Computed values

- MgCd$_{2}$STe$_{2}$ in C2: HSE06 hybrid DFT (remark: doubtful) calculated band gap 1.17 eV
- ordered PbSnTe$_{0.5}$SSe$_{0.5}$ in Cm: r2SCAN meta-GGA volume per atom 28.6 A^3/atom
- NiCuAl$_{2}$ in I-4m2: MACE-MPA-0 (machine-learned potential) volume per atom 12.6 A^3/atom
- Na$_{2}$Fe$_{2}$OTe$_{2}$ in I4/mmm: HSE06 hybrid DFT (remark: doubtful) calculated band gap 1.30 eV